Formula; Space group; Case; Method; Remark; Result
elementary step AlHF* → AlH* + F* at the Al/Co-terminated (110) surface of CoAl; -; -; harmonic transition-state theory on RPBE//rev-vdW-DF2; -; "log10 of the forward rate constant in s⁻¹ (200 °C) -4.7; log10 of the forward rate constant in s⁻¹ (300 °C) -1.7; log10 of the forward rate constant in s⁻¹ (400 °C) 0.4; log10 of the backward rate constant in s⁻¹ (300 °C, per site at unit coverages) 12.1"
the reaction Rh(acac)(cod)* → Rh(CH3C(O)CHC(CH2)O)(cod)* + H* on Rh(111) precovered with 1.3 acac per nm²; -; 1.57 nm² cell, acac: acetylacetonate, cod: 1,5-cyclooctadiene; rev-vdW-DF2; this method missed its lab check on clean surfaces' barriers; "activation barrier from the adsorbed reactant 0.48 eV; energy of the transition state less that on the clean surface, both relative to the gas 0.36 eV"
amorphous-phase InGaZnO4; -; "O atom (bonded to 1 In, 1 Ga and 1 Zn; 3.46 Å from the defect) at interstitial H (charge +1; as a hydroxyl; nearest metals Zn at 2.3 Å, Zn at 2.4 Å, Zn at 2.5 Å, In at 2.5 Å and In at 2.7 Å)"; HSE06 on r²SCAN geometries; "such values missed their lab check; a learned potential made the glass"; quadrupole coupling C_Q of ¹⁷O 4.00 MHz
CoBe12; I4/mmm; at the r2SCAN equilibrium geometry; PBEsol; -; mean Fermi velocity 5.55 ×10⁵ m/s
isolated neutral Ni–Y atom pair; -; head-on impact, CM-frame energies, lowest electronic state obtained; scalar-relativistic MP2; not checked against measurements; "distance of closest approach (at 300 eV) 0.799 Å; distance of closest approach (at 1000 eV) 0.597 Å; distance of closest approach (at 3000 eV) 0.4157 Å"
NH2/NH-terminated amorphous Si3N4 (4.3 NH2/nm², 4.3 NH/nm²); -; "dimethylbis(methylcyclopentadienyl)hafnium adsorbed on a full inhibitor layer of acetylacetone (enol) (bound by Hacac + NH2* → C5H7O2* + NH3; 3.4 per nm²), less one molecule per cell,, cell footprint 1.16 nm²"; transition-state theory on r²SCAN+rVV10; "not checked against measurements; one patch of a glass that a learned potential made; the slab has a lower form; with estimated vibrations"; "Arrhenius activation energy of molecular desorption (250 °C) 0.79 eV; log10 of the prefactor of molecular desorption in s⁻¹ (250 °C) 18.4; log10 of the rate constant of molecular desorption in s⁻¹ (150 °C) 8.9; log10 of the rate constant of molecular desorption in s⁻¹ (250 °C) 10.7; log10 of the rate constant of molecular desorption in s⁻¹ (350 °C) 12.0"
single Hf atom on freestanding pristine monolayer 1H-WSe2; -; -; rev-vdW-DF2 on r²SCAN+rVV10 geometries; "the same calculation in r2SCAN+rVV10 missed its lab check; the highest hop lies on one face, not in the crossing"; energy relative to the free atom (at the transition state for passing through) -1.30 eV
wurtzite AlN; P63mc; Ga migration by the vacancy mechanism, path: the lowest for long-range travel within one plane, on Al's site, paired with a vacancy of Al, charge -3; r2SCAN; "a rival form or path lies close; not checked against measurements"; "migration volume (positive if pressure raises the barrier) -2.7 Å³; slope of the migration barrier with tensile biaxial strain in the (001) plane 114 meV/%; slope of the migration barrier with tensile strain under uniaxial stress along [100] (minimum over orientations) -14 meV/%; slope of the migration barrier with tensile strain under uniaxial stress along [100] (maximum over orientations) 147 meV/%"
vitreous Zn2SiO4; -; reaction Zn-O + H2O → Zn-OH + H-O of one molecule with one Zn-O bond, attack at Zn in 5-fold O coordination, breaking a typical 2.07 Å bond to O, which has 1 Si and 3 Zn nearest neighbors and bond angles of 96°, 117° and 121° with that bond; PBE0-D3(BJ) on r²SCAN+rVV10 geometries; "a learned potential made the glass; a higher saddle may lie on the way"; calculated gap of the cell at Γ (at the transition state) 4.89 eV
gas-phase ion-pair formation e⁻ + TeMe(SH) → TeMe⁺ + SH⁻ + e⁻; -; -; CCSD(T)//ωB97X-D3(BJ); not checked against measurements; thermochemical threshold energy at 0 K 8.25 eV
tungsten carbide (WC); P-6m2; vacancy-mediated Si diffusion, substituting for C, as a complex with a vacant C site; r2SCAN; "not checked against measurements; activation energies built on it missed their lab check"; "migration barrier (within the (001) plane) 3.69 eV; upper bound on the migration barrier (in all three dimensions) 6.80 eV; top of the highest hop in which the guest moves (above the lowest guest-vacancy pair) 2.36 eV"
gas-phase reaction SiH2Cl2 + (CH3)2NNH2 → SiHCl2NHN(CH3)2 + H2; -; -; ωB97X-D3(BJ); -; "reaction entropy at 298 K and 1 bar -48.5 J/(mol K); zero-point contribution to the reaction enthalpy -20.9 kJ/mol"
amorphous Ga-Zn mixed oxide with a molar Ga-to-Zn ratio of 5:1; -; "Zn atom (bonded to 5 O; to 4 O without the defect; 3.13 Å from the defect) at interstitial H (charge -1; as H on metal; nearest metals Zn at 1.7 Å, Ga at 1.7 Å, Zn at 3.1 Å, Ga at 3.2 Å and Zn at 3.2 Å)"; r2SCAN; "such values missed their lab check; a learned potential made the glass; usually not the lowest form at this charge; includes a lasting rearrangement of the glass"; "quadrupole coupling C_Q of ⁶⁷Zn 23.6 MHz; field-gradient asymmetry η 0.80"
gas-phase dissociative electron attachment e⁻ + Ti(NMe2)(OH)3 → Ti(OH)3 + NMe2⁻; -; -; ωB97M-V//ωB97X-D3(BJ); not checked against measurements; thermochemical threshold energy at 0 K 2.39 eV
bare W(110); -; (3-aminopropyl)triethoxysilane adsorbed, 1.13 nm² cell, gas at 10 Pa; transition-state theory on rev-vdW-DF2//r²SCAN+rVV10; this method missed its lab check on desorption; log10 of the equilibrium fractional coverage by the intact molecule, ignoring reactions (250 °C) 0.0
gas-phase dissociative electron attachment e⁻ + SiH3Ph → SiH3⁻ + Ph; -; -; CCSD(T)//ωB97X-D3(BJ); not checked against measurements; thermochemical threshold energy at 0 K 2.79 eV
hydroxylated α-Al2O3(0001) with 15.3 bridging OH/nm², after substitution of 10.2 OH/nm² by Br; -; removal of one surface atom as AlBr3(g), simulation cell with a 1.37 nm² cross-section parallel to the surface; RPBE//r²SCAN+rVV10; "not checked against measurements; a rebuilt layer, which a real surface needn't reach; an upper bound"; removal energy (at the easiest site found, with any ligands taken from the surface) -0.10 eV
the reaction SiCl3CH3* → SiCl2CH3* + Cl* on Si-terminated hexagonal MoSi2(10-11); -; -; RPBE//rev-vdW-DF2; the reactant is unbound in this method, so this means little; activation barrier from the adsorbed reactant 1.16 eV
TiB2; P6/mmm; dissolved Ni, rich limits set by the pure elements or spontaneous vacancies, ignoring other compounds; PBEsol on r²SCAN geometries; "the same calculation in r2SCAN missed its lab check; may not be converged with the cell's size; this route is in doubt"; "equilibrium activation energy of diffusion by Ti vacancies, from its most stable site (Ti-rich) 13.74 eV; equilibrium activation energy of diffusion by Ti vacancies, from its most stable site (B-rich) 7.03 eV"
(100)-(2×1) Si0.5Ge0.5 with one F on each dimer atom; -; "etch step (*Ge)SiF3 + F2(g) → *GeF + SiF4(g) (F2 breaking the last Si-Ge back bond; once the site has reacted with 2 F2), Si site, starting bonds (Å): F 1.56, F 1.59, F 1.59, Ge 2.36, cell 1.22 nm²"; r²SCAN+rVV10; one random arrangement of the alloy; zero-point correction to the reaction energy (from the separated reactants to the separated products) 0.05 eV
gas-phase reaction InHI2⁻ → InI2 + H⁻; -; -; ωB97M-V//ωB97X-D3(BJ); not checked against measurements; dissociation energy at 0 K 3.82 eV
RuH2(PF3)3(a) → RuH(PF3)3(a) + H(a) on the (110) face of CsCl-prototype RuSi terminated by both Ru and Si; -; -; harmonic transition-state theory on optB88-vdW//rev-vdW-DF2; the same calculation in rev-vdW-DF2 missed its lab check on barriers; "log10 of the forward rate constant in s⁻¹ (200 °C) 9.1; log10 of the forward rate constant in s⁻¹ (300 °C) 9.9; log10 of the forward rate constant in s⁻¹ (400 °C) 10.4; log10 of the backward rate constant in s⁻¹ (300 °C, per site at unit coverages) 7.5"
isolated neutral Te–I atom pair; -; lowest-energy electronic solution found, vs. two non-interacting atoms; scalar-relativistic PBE0; not checked against measurements; interaction energy (2.4 Å apart) -1.732 eV
thermal ALD cycle MoO2Br2 → purge → SiH2Cl2 → purge for Mo3Si on the Si-terminated (110) surface of Mo3Si; -; doses: 10 Pa for 2 s then 100 Pa for 10 s, with 5 s purges; a mean-field microkinetic model on optB88-vdW//rev-vdW-DF2 (worse than guessing on published processes); "this model missed its lab check; some by-products' volatility is assumed; saturation is unsure, as dense layers rebuild the surface; no growth of Mo3Si, with solid SiO2 favoured; that may be false, as this functional puts deposition too far uphill"; "net Mo growth per cycle (200 °C) 0.00 atoms/nm²; net Si growth per cycle (200 °C) 0.00 atoms/nm²; net Mo growth per cycle (300 °C) 0.00 atoms/nm²; net Si growth per cycle (300 °C) 0.00 atoms/nm²; net Mo growth per cycle (400 °C) 0.00 atoms/nm²; net Si growth per cycle (400 °C) 0.00 atoms/nm²"
Mo(CO)6* → Mo(CO)5* + CO* on Mo(110) precovered with 4.6 O atoms/nm²; -; 1.75 nm² of surface per periodic cell; harmonic transition-state theory on optB88-vdW//rev-vdW-DF2; "the same calculation in rev-vdW-DF2 missed its lab check on clean surfaces' barriers; may be too fast, as any rise to the separated fragments isn't counted"; "log10 of the forward rate constant in s⁻¹ (200 °C) 9.0; log10 of the forward rate constant in s⁻¹ (300 °C) 9.6; log10 of the forward rate constant in s⁻¹ (400 °C) 10.0; log10 of the reaction probability per collision from the gas (300 °C, if the layer doesn't block it) 0.0"
an O vacancy with added S near the interface of amorphous HfO2 on amorphous In2O3; -; 0.6 Å into the amorphous In2O3 from interface 1; HISS; "one site in one model; includes a wider rearrangement of the stack; not checked against measurements"; binding energy (positive if bound) relative to a free S atom (charge +1 before and after) 2.44 eV
wurtzite GaN with B on 4.17% of the cation sites; -; (0001) film at -3% biaxial strain, one quasi-random Ga46B2N48 cell; HSE06 on r²SCAN+rVV10 geometries; this method missed its lab check; calculated band gap (counting any defect levels) 3.5 eV
the aqueous cleavage of the Ga-O bond of Ga(OH)2(H2O)-OGa(OH)2(H2O) (a cluster model of Ga2O3) by Cl⁻; -; 3 further explicit waters, etchant at 1 mol/L, a path on which the metal first binds the new group; PBE0-D3(BJ)/SMD//B3LYP-D4; "this method missed its lab check; the metal has fewer neighbors than in many solids, so may react far more easily than its film; the metal may hold too few waters; ωB97M-V's barriers on metals are below measured ones; forms with a further bridge, which can be much lower, were left out"; "Gibbs energy barrier at 25 °C (largest rise from the reactants or any minimum reached first) 28.2 kJ/mol; log10 of the Eyring rate per bond in s⁻¹ (25 °C, 1 mol/L of etchant) 7.9"
isolated neutral K–Tl atom pair; -; different orbitals for different spins, lowest state found; scalar-relativistic r²SCAN; -; "net number of unpaired spins (2.2 Å apart) 2; net number of unpaired spins (2.4 Å apart) 2; net number of unpaired spins (2.6 Å apart) 2; net number of unpaired spins (2.8 Å apart) 2; net number of unpaired spins (3 Å apart) 2"
Pd3Bi; Pmma; r²SCAN geometry, cell setting with c < b < a; HSE06 + Boltzmann transport with a constant relaxation time; "the same calculation in r2SCAN missed its lab check on Hall coefficients for a constant mean free path; a component's sign depends on the scattering that is assumed"; "ordinary weak-field Hall coefficient at 295 K (negative if electron-like) (field along a) 1.45 ×10⁻¹⁰ m³/C; ordinary weak-field Hall coefficient at 295 K (negative if electron-like) (field along b) -6.55 ×10⁻¹⁰ m³/C; ordinary weak-field Hall coefficient at 295 K (negative if electron-like) (field along c) -0.201 ×10⁻¹⁰ m³/C; ordinary weak-field Hall coefficient at 295 K (negative if electron-like) (averaged over directions) -1.76 ×10⁻¹⁰ m³/C"
hydroxylated α-cristobalite SiO2(101) with 4.9 single silanols per nm²; -; "reaction Hf-O-H* + ZnEt2 → Hf-O-ZnEt* + C2H6 (next cycle's ligand exchange; following O-H* + HfCl4 → O-HfCl3* + HCl and then O-HfCl3* + H2O → O-HfCl2(OH)* + HCl and then O-HfCl2(OH)* + H2O → O-HfCl(OH)2* + HCl and then O-HfCl(OH)2* + H2O → O-Hf(OH)3* + HCl; the grafted Hf is bonded to one O and one OH of the surface), cell cross-section 1.63 nm² parallel to the surface"; rev-vdW-DF2//r²SCAN+rVV10; r2SCAN+rVV10 missed its lab check on barriers; "activation barrier (from the adsorbed state) 0.76 eV; transition-state energy (relative to the separated reactants) 0.20 eV; reverse barrier (from the adsorbed products) 1.61 eV; overall barrier (largest rise from any state to a later one, desorption included) 0.76 eV"
amorphous In-Ga oxide (In:Ga = 1:2); -; "Ga atom (bonded to 4 O; 3.79 Å from the defect) at interstitial H (charge -1; as H on metal; nearest metals In at 1.8 Å, In at 2.0 Å, Ga at 2.8 Å, In at 3.0 Å and In at 3.6 Å)"; LAK on r²SCAN geometries; "such values missed their lab check; a learned potential made the glass; usually not the lowest form at this charge; includes a lasting rearrangement of the glass"; quadrupole coupling C_Q of ⁷¹Ga 19.2 MHz